Calculated properties

Within r2SCAN, oxygen atom occupying an interstitial hole at the (101̄1) twin grain boundary in WC-type TaN (lowest-energy site, one solute atom per 0.90 nm²) is found to have a minimum O-Ta distance from the solute of 2.01 angstrom, a minimum O-N distance from the solute of 2.38 angstrom, a Bader charge of the oxygen solute of -1.30 e and a V_Voronoi of the O solute of 9.3 Å³.